formula & symmetry & functional & result \\
\hline
TaMoSeSTe$_2$ & P3m1, trigonal & PBEsol+SOC & density of states within about 0.2 eV of the Fermi energy 0.514 states/eV per atom \\
TaNiSi & F$\bar{4}$3m, cubic & AM05 & cell volume per atom 14.7 Å^3/atom \\